DFT results

- Sr2Ir3CuGa4 (P-4m2, #115): r2SCAN volume-normalised absorption cross-section of a small spherical particle in water over 400–700 nm 19 μm²/μm³, volume-normalised absorption cross-section of a small spherical particle in water over 700–1350 nm 5.2 μm²/μm³
- LaZn (Pmma, #51): r2SCAN volume-normalised absorption cross-section of a small spherical particle in water over 400–700 nm 18 μm²/μm³, volume-normalised absorption cross-section of a small spherical particle in water over 700–1350 nm 4.7 μm²/μm³